Computed values

| crystal | space group | case | theory | V/N [Å3/atom] |
|---|---|---|---|---|
| L10 FePd | P4/mmm | - | MEAM (force field) | 13.7 |
| RuNi2Ge | #225 | - | vdW-DF | 13.1 |
| VSi5C6 | P-4m2 | at 2.5 GPa | GGA-PBEsol | 10.4 |
| MgBeSe2 | #186 | - | PET-MAD-S 1.6 (machine-learned potential) | 21.6 |